Calculated properties

Task: estimate the r2SCAN result for hexagonal CaPd<sub>2</sub>Au<sub>3</sub> (P6/mmm).
Answer: R(450 nm) 51 %, R(550 nm) 50 %, R(633 nm) 57 % and R(650 nm) 57 %

Q: What does r2SCAN give for tetragonal WPdPt<sub>14</sub> (P4/mmm)?
A: The R(450 nm) is 73 %, the R(550 nm) is 74 %, the R(633 nm) is 77 % and the R(650 nm) is 77 %.

Q: What does r2SCAN give for Sc5ON4 (Immm)?
A: The R(450 nm) is 20 %, the R(550 nm) is 10 %, the R(633 nm) is 3 % and the R(650 nm) is 2 %.

Q: What does r2SCAN give for intermetallic HoNi4Cd (F-43m, no. 216)?
A: The R(450 nm) is 45 %, the R(550 nm) is 61 %, the R(633 nm) is 67 % and the R(650 nm) is 68 %.

Q: What does r2SCAN give for ScW4Mo5 (P4/mmm)?
A: The R(450 nm) is 53 %, the R(550 nm) is 61 %, the R(633 nm) is 65 % and the R(650 nm) is 64 %.

Q: What does r2SCAN give for tetragonal CaPdIn<sub>5</sub> (P4/mmm)?
A: The R(450 nm) is 65 %, the R(550 nm) is 75 %, the R(633 nm) is 74 % and the R(650 nm) is 74 %.

Q: What does r2SCAN give for orthorhombic Ca<sub>2</sub>LaIr (Pnma)?
A: The R(450 nm) is 47 %, the R(550 nm) is 50 %, the R(633 nm) is 53 % and the R(650 nm) is 54 %.

Q: What does r2SCAN give for Y5Sc4In4 (I4/m)?
A: The R(450 nm) is 46 %, the R(550 nm) is 51 %, the R(633 nm) is 57 % and the R(650 nm) is 58 %.

Q: What does r2SCAN give for Yb2Zn17 (R-3m)?
A: The R(450 nm) is 69 %, the R(550 nm) is 63 %, the R(633 nm) is 61 % and the R(650 nm) is 62 %.

Task: estimate the r²SCAN+rVV10 result for orthorhombic Sr<sub>2</sub>SnN (Cmcm).
Answer: R(450 nm) 36 %, R(550 nm) 42 %, R(633 nm) 46 % and R(650 nm) 47 %

Task: estimate the r²SCAN+rVV10 result for tetragonal EuOI (P4/nmm).
Answer: R(450 nm) 13 %, R(550 nm) 12 %, R(633 nm) 10 % and R(650 nm) 9 %

Q: What does r2SCAN give for cubic Y<sub>12</sub>MgCu<sub>6</sub> (Im-3)?
A: The R(450 nm) is 55 %, the R(550 nm) is 55 %, the R(633 nm) is 56 % and the R(650 nm) is 56 %.

Q: What does r2SCAN give for tetragonal NiGe<sub>3</sub>P<sub>4</sub> (I-42m)?
A: The R(450 nm) is 49 %, the R(550 nm) is 49 %, the R(633 nm) is 45 % and the R(650 nm) is 46 %.

Task: estimate the r2SCAN result for tetragonal PdAuIn<sub>4</sub> (P4/mmm).
Answer: R(450 nm) 76 %, R(550 nm) 61 %, R(633 nm) 59 % and R(650 nm) 60 %

Task: estimate the r2SCAN result for ErMnGe (Pnma).
Answer: R(450 nm) 48 %, R(550 nm) 44 %, R(633 nm) 44 % and R(650 nm) 46 %

Task: estimate the r2SCAN result for Y2AgIn8 (P4/mmm).
Answer: R(450 nm) 68 %, R(550 nm) 70 %, R(633 nm) 73 % and R(650 nm) 73 %

Task: estimate the r2SCAN result for monoclinic La<sub>4</sub>Ir<sub>2</sub>Pd (C2/m).
Answer: R(450 nm) 39 %, R(550 nm) 39 %, R(633 nm) 47 % and R(650 nm) 49 %

Q: What does r²SCAN+rVV10 give for La2GeS (I41/amd)?
A: The R(450 nm) is 33 %, the R(550 nm) is 30 %, the R(633 nm) is 34 % and the R(650 nm) is 35 %.

Task: estimate the r2SCAN result for hexagonal CaNb<sub>3</sub>S<sub>6</sub> (P6<sub>3</sub>22).
Answer: R(450 nm) 39 %, R(550 nm) 35 %, R(633 nm) 31 % and R(650 nm) 30 %

Q: What does r2SCAN give for trigonal CaY<sub>2</sub>S<sub>3</sub> (P-3m1)?
A: The R(450 nm) is 17 %, the R(550 nm) is 60 %, the R(633 nm) is 72 % and the R(650 nm) is 73 %.

Task: estimate the r2SCAN result for orthorhombic BaNi<sub>5</sub>P<sub>2</sub> (Immm).
Answer: R(450 nm) 45 %, R(550 nm) 49 %, R(633 nm) 50 % and R(650 nm) 50 %

Task: estimate the r2SCAN result for tetragonal Ce<sub>2</sub>InGe<sub>2</sub> (P4/mbm).
Answer: R(450 nm) 50 %, R(550 nm) 53 %, R(633 nm) 53 % and R(650 nm) 53 %

Task: estimate the r2SCAN result for Ni2CoS4 (Imma).
Answer: R(450 nm) 49 %, R(550 nm) 52 %, R(633 nm) 52 % and R(650 nm) 51 %

Q: What does r2SCAN give for tetragonal TaAgAu<sub>4</sub> (P4/mmm)?
A: The R(450 nm) is 47 %, the R(550 nm) is 63 %, the R(633 nm) is 73 % and the R(650 nm) is 73 %.